Simulation summary

Compound & Symmetry & Theory & Lowest zone-center optical phonon frequency (negative if imaginary) [1/cm] \\
\hline
K1 Rb1 Te5 & Cm & MACE-MPA-0 (machine-learned potential) & 28.97 \\